DFT (PBEsol) run on Cr2AlC MAX phase (P63/mmc) finished: magnetic moment per atom = 0.0 μB/atom
DFT (r2SCAN) run on rhombohedral HgIn4P4S (R3m) finished: crystallographic density D_x = 5.26 g cm⁻³, formation energy with respect to competing phases = 20 meV atom⁻¹, atomisation energy per atom = 3.02 eV per atom